DFT results

Compound	Case	Functional	Remark	Result
PH3 on H-precovered Ru(0001) at one monolayer, H in fcc hollows	coverage 0.99 per nm², intact	r2SCAN+rVV10	-	shortest bond from adsorbate P to surface Ru 2.29 Å; largest change in P-H bond length on adsorption -0.008 Å
adsorbed PH3 on the Ru/Si-terminated (110) surface of CsCl-type RuSi	-	rev-vdW-DF2	some starts fell apart, so it may be short-lived	shortest bond from adsorbate P to surface Ru 2.31 Å; P-H bond length within the adsorbate 1.42 Å